[PET-OMat-S (machine-learned potential)] tetragonal WMoN2 (space group I4mm) (remark: without LO-TO splitting): highest-frequency Γ mode without LO–TO splitting = 552 cm^-1
[PET-OMAD-S+D3(BJ) (machine-learned potential)] trigonal Sc2InAlN4 (space group P3m1) (remark: without LO-TO splitting): highest-frequency Γ mode without LO–TO splitting = 725 cm^-1